First-principles data

slab model of the orthorhombic Pca21 ZrO$_{2}$ (001) surface (free-standing, 6 cation layers), polar axis c, 1×2 cell, with 2 × (OH⁻ added on the positive face and H⁺ added on the negative face), doped with 1 Ge for Zr per 53 Å² cell, dopants in the middle layers | LDA on r²SCAN+rVV10 geometries (remark: not checked against measurements) | Ge solution energy with rutile GeO$_{2}$ as reactant and monoclinic ZrO$_{2}$ as product: 0.826 eV per Ge
slab model of the orthorhombic Pca21 Hf$_{0.5}$Zr$_{0.5}$O$_{2}$ (100) surface (free-standing, 6 cation layers), polar axis c, Hf and Zr in alternate planes, 1×2 cell, bare, doped with 1 Ge for Hf per 51 Å² cell, dopants in the second cation layer at the face with the lower vacuum level before doping | PBEsol on r²SCAN+rVV10 geometries (remark: not checked against measurements) | Ge solution energy with rutile GeO$_{2}$ as reactant and monoclinic HfO$_{2}$ as product: -0.068 eV per Ge | doping-induced shift in the vacuum-level offset (high-E$_{vac}$ side minus low-E$_{vac}$ side, as assigned before doping): -0.05 eV